First-principles data

According to PBEsol ΔSCF on r2SCAN+rVV10 geometries, a Cl atom (bonded to Ta; one of 5 alike) of intact adsorbed TaCl5 on dehydrated amorphous SiO$_{2}$ with strained, exposed Si sites and 1.4 free OH/nm² (adsorbed at a surface density of 0.69 × 10¹⁴ per cm²) (remark: not checked against measurements; one small patch, and a learned potential made the glass; the surface is metastable, as it has a lower form; at best metastable, as a reacted form is lower; a bond of the surface opens) has a ΔBE Cl 2p3/2 vs. gaseous TaCl$_{5}$ reference averaged over 5 Cl atoms bonded to Ta of -2.79 eV.

At the transition-state theory on RPBE with r2SCAN+rVV10's prefactor level, one adsorbed Al atom on a (110)-oriented Ta substrate compressed by 3% along both in-plane directions (remark: not checked against measurements) shows a jump rate per path along the easiest diffusion direction at 25 °C of 1e+08 s⁻¹, a jump rate per path along the easiest diffusion direction at 100 °C of 8.6e+08 s⁻¹, a jump rate per path along the easiest diffusion direction at 250 °C of 1e+10 s⁻¹ and a jump rate per path along the easiest diffusion direction at 400 °C of 3.9e+10 s⁻¹.